According to DFT (r2SCAN), Ca3LaPt2 (space group Pmc21) has a reflectivity (450 nm) of 29 %, a reflectivity (550 nm) of 57 %, a reflectivity (633 nm) of 62 % and a reflectivity (650 nm) of 63 %.

At the DFT (r2SCAN) level, Pt3MgSi (space group Cm) shows a reflectivity (450 nm) of 54 %, a reflectivity (550 nm) of 57 %, a reflectivity (633 nm) of 58 % and a reflectivity (650 nm) of 59 %.

According to DFT (r2SCAN), CaIrInSn (space group Cmc21) has a reflectivity (450 nm) of 43 %, a reflectivity (550 nm) of 44 %, a reflectivity (633 nm) of 50 % and a reflectivity (650 nm) of 53 %.

At the DFT (r2SCAN) level, La2Cu3ZnGa4 (space group P-4m2) shows a reflectivity (450 nm) of 49 %, a reflectivity (550 nm) of 52 %, a reflectivity (633 nm) of 52 % and a reflectivity (650 nm) of 54 %.

According to DFT (r2SCAN), Ga3SrBa (space group Cmcm) has a reflectivity (450 nm) of 41 %, a reflectivity (550 nm) of 45 %, a reflectivity (633 nm) of 53 % and a reflectivity (650 nm) of 53 %.

At the DFT (r2SCAN) level, TaW (space group Cm) shows a reflectivity (450 nm) of 51 %, a reflectivity (550 nm) of 53 %, a reflectivity (633 nm) of 55 % and a reflectivity (650 nm) of 55 %.

According to DFT (r2SCAN), CoCrNb (space group Imma) has a reflectivity (450 nm) of 60 %, a reflectivity (550 nm) of 62 %, a reflectivity (633 nm) of 62 % and a reflectivity (650 nm) of 61 %.

According to r2SCAN+rVV10, AlZnSrBa (space group R3m) has a reflectivity (450 nm) of 44 %, a reflectivity (550 nm) of 58 %, a reflectivity (633 nm) of 61 % and a reflectivity (650 nm) of 61 %.

At the DFT (r2SCAN) level, LaCo3Cu2 (space group P6/mmm) shows a reflectivity (450 nm) of 57 %, a reflectivity (550 nm) of 59 %, a reflectivity (633 nm) of 57 % and a reflectivity (650 nm) of 56 %.

At the DFT (r2SCAN) level, Ru4NdP12 (space group Im-3) shows a reflectivity (450 nm) of 43 %, a reflectivity (550 nm) of 43 %, a reflectivity (633 nm) of 45 % and a reflectivity (650 nm) of 45 %.

At the DFT (r2SCAN) level, Al2Ir2CoFeV2 (space group P-4m2) shows a reflectivity (450 nm) of 58 %, a reflectivity (550 nm) of 49 %, a reflectivity (633 nm) of 49 % and a reflectivity (650 nm) of 49 %.

According to DFT (r2SCAN), Al2ScY4 (space group R-3m) has a reflectivity (450 nm) of 43 %, a reflectivity (550 nm) of 45 %, a reflectivity (633 nm) of 52 % and a reflectivity (650 nm) of 53 %.

According to DFT (r2SCAN), Ni2Zr2Sc (space group C2/m) has a reflectivity (450 nm) of 53 %, a reflectivity (550 nm) of 52 %, a reflectivity (633 nm) of 54 % and a reflectivity (650 nm) of 55 %.

According to DFT (r2SCAN), FePdSi (space group P4/nmm) has a reflectivity (450 nm) of 47 %, a reflectivity (550 nm) of 45 %, a reflectivity (633 nm) of 53 % and a reflectivity (650 nm) of 54 %.

According to DFT (r2SCAN), Al2CuZr2 (space group C2/m) has a reflectivity (450 nm) of 43 %, a reflectivity (550 nm) of 46 %, a reflectivity (633 nm) of 52 % and a reflectivity (650 nm) of 54 %.

At the r2SCAN+rVV10 level, La4AsTe2S (space group P2/m) shows a reflectivity (450 nm) of 24 %, a reflectivity (550 nm) of 20 %, a reflectivity (633 nm) of 12 % and a reflectivity (650 nm) of 11 %.